{"compound": "bare W(110) versus amorphous Ta2O5 with 4.7 OH per nm²", "system": "initial uptake of tetrakis(dimethylamido)hafnium after the inhibitor 3-hexyne (100 Pa; a layer with a one-molecule gap in each cell wherever it stays), precursor at 10 Pa", "method": "transition-state theory on r2SCAN+rVV10 (no better than guessing on published processes)", "remark": "this method missed its lab check on sticking probabilities; first steps on ideal surfaces, not a film's selectivity; one patch of a glass that a learned potential made; the slab has a lower form; this approach missed its lab check on selectivity; uptake on Ta2O5 may be too high; uptake on W(110) is rough", "base-10 logarithm of the uptake rate on W(110) relative to Ta2O5 at 150 °C": -7.4, "base-10 logarithm of the uptake rate on W(110) relative to Ta2O5 at 250 °C": -8.1, "base-10 logarithm of the uptake rate on W(110) relative to Ta2O5 at 350 °C": -8.4}